## MgNi<sub>2</sub>As<sub>2</sub> (P-3m1)
the learned potential PET-OMATPES, at its own relaxed structure and not DFT's results
MLIP-relaxed volume: 16.34 Å³/atom
ΔE<sub>f</sub> (MLIP-only relaxation): -0.352 eV/atom
energy above the hull after geometry optimization with a machine-learning force field alone: 87 meV atom⁻¹